Simulation summary

Formula; System; Method; Remark; ⁶⁷Zn quadrupolar coupling constant CQ [MHz]
wurtzite ZnO; In_Zn-Cu_Zn, charge +1, spin 1/2, about C1 symmetry, nucleus: Zn with 4 O at 1.94 to 2.00 Å, 3.34 Å from the atom with the most spin; DD-PBE0 on HSE06 geometries; the sign means little, as η is near 1; 7.80